With r²SCAN, we obtain for PbSi2O6 (C2/c) a high-frequency dielectric constant ε∞ (r2SCAN) of 3.45.

With r²SCAN, we obtain for HgVO3 (P-1) a high-frequency dielectric constant ε∞ (r2SCAN) of 5.42.

Calculations on ordered BeTe0.5S0.5 (I-42d) with r²SCAN yield a high-frequency dielectric constant ε∞ (r2SCAN) of 6.17.

Calculations on SrHf(BO3)2 (R-3) with r²SCAN yield a high-frequency dielectric constant ε∞ (r2SCAN) of 3.13.

Calculations on Cs2TiSnW2O8(AsO4)2 (P3) with r²SCAN yield a high-frequency dielectric constant ε∞ (r2SCAN) of 3.03.

With r²SCAN, we obtain for AlSi2As (R3m) a high-frequency dielectric constant ε∞ (r2SCAN) of 10.42.

With r²SCAN, we obtain for Ru3IrHgSb9Te3 (R3) a high-frequency dielectric constant ε∞ (r2SCAN) of 21.85.

With r²SCAN, we obtain for alpha-gallium oxide hydroxide (Pnma) a high-frequency dielectric constant ε∞ (r2SCAN) of 3.50.

With r²SCAN, we obtain for cubic spinel zinc orthogermanate a high-frequency dielectric constant ε∞ (r2SCAN) of 4.12.

Calculations on ordered Ga0.25Al0.75N (P3m1) with r²SCAN yield a high-frequency dielectric constant ε∞ (r2SCAN) of 4.46.

With r²SCAN, we obtain for Li3Zr3Rh3Sn2Si (Imm2) a high-frequency dielectric constant ε∞ (r2SCAN) of 16.73.

Calculations on MgGa2SiAs4 (I-42m) with r²SCAN yield a high-frequency dielectric constant ε∞ (r2SCAN) of 10.23.

Calculations on LiAl3SiSb2 (P3m1) with r²SCAN yield a high-frequency dielectric constant ε∞ (r2SCAN) of 11.32.

Calculations on Zn2TeSe (R3m) with r²SCAN yield a high-frequency dielectric constant ε∞ (r2SCAN) of 7.22.

Calculations on Ca2PbS3 (P-3m1) with r²SCAN yield a high-frequency dielectric constant ε∞ (r2SCAN) of 6.40.

Calculations on KTlSe (Pnma) with r²SCAN yield a high-frequency dielectric constant ε∞ (r2SCAN) of 5.54.